Crystal  Symmetry  Case  Method  Remark  Result
K  Im-3m  -  revPBE  -  density of states within about 0.2 eV of the Fermi level 0.718 states/eV per atom; mean Fermi velocity 8.491 10⁵ m/s
InAlB2N4  P-6m2  fixed GaAlB2N4 cell  LDA  doubtful  density of states within about 0.2 eV of the Fermi level 0.130 states/eV per atom